{"formula": "In vacancy near the Al2O3/cation-terminated In0.5Ga0.5As(001) interface", "case": "6.4 Å into the In0.5Ga0.5As from interface 2, the lower cation-terminated (001) face of In0.5Ga0.5As against Al2O3, at a site bonded to 4 As", "xc": "HSE06", "remark": "one site in one model; one charge is only metastable; this method missed its lab check", "transition level above valence band of In0.5Ga0.5As (-2/-3) [eV]": 0.71, "transition level below conduction band of In0.5Ga0.5As (-2/-3) [eV]": -0.19, "transition level above valence band of amorphous Al2O3 (-2/-3) [eV]": 2.60, "transition level below conduction band of amorphous Al2O3 (-2/-3) [eV]": 2.84}